{"formula": "cubic Ra3BaTe4", "sg": "Pm-3m, No. 221", "xc": "DFT (PBEsol)", "hole mass (harmonic mean over directions) [m_e]": 0.367, "shear modulus (Hill average) [GPa]": 16.43, "Young's modulus (Hill average) [GPa]": 41.80, "highest zone-centre vibration of the computed cell [cm⁻¹]": 92.95, "energy of mixing from RaTe and BaTe in the Fm-3m structure [meV/atom]": 5.194, "Poisson's ratio (Hill average)": 0.272}
{"formula": "tetradymite-type Bi2Te2Se", "sg": "R-3m, No. 166", "case": "Si substitutional on Se (SiSe), 1 in 7", "xc": "r2SCAN+D3(BJ)", "substitution energy [eV]": 3.3}